Calculated properties

compound & space group & system & functional & result \\
\hline
rock-salt ScN & Fm$\bar{3}$m, cubic & under biaxial strain of +1.5% in the (110) plane & GGA-PBEsol & lowest optical-branch frequency at the BZ center (negative for an imaginary mode) 254.9 cm^-1 \\
CsRbO2 & C2221 & - & r²SCAN & average distance d$_{avg}$ from Rb to the 6 nearest atoms 2.907 Å \\